An Al atom (bonded to 3 O at 1.79 to 1.93 Å; 1.7 Å from the defect's centre; 2.5 Å into the amorphous Al2O3 from the interface) at an O vacancy (charge 0; 1.9 Å into the amorphous Al2O3 from the interface) in a stack of amorphous Al$_2$O$_3$ layer on beta-Ga$_2$O$_3$($\bar{2}$01) was studied in r2SCAN ΔSCF on HSE06 geometries (remark: atoms' shifts narrowly missed their lab check; one small model of the interface; the glass has partly ordered; the frozen core made Al's shifts 12% off in test molecules), where its Al 2p binding energy shift with respect to the same atom without the defect equals -0.86 eV. Within HSE06 ΔSCF, an Al atom (bonded to 5 O at 1.83 to 2.03 Å; 1.8 Å from the defect's centre; 1.7 Å into the amorphous Al2O3 from the interface) at an O vacancy (charge +2; 0.1 Å into the amorphous Al2O3 from the interface) in a stack of amorphous Al$_2$O$_3$ with an amorphous ZrO$_2$ overlayer (remark: atoms' shifts narrowly missed their lab check; one small model of the interface; includes a wider rearrangement of the stack; atoms move off their sites; the defect has rebonded away from its first site; the frozen core made Al's shifts 12% off in test molecules) is found to have an Al 2p binding energy shift with respect to the same atom without the defect of 0.69 eV.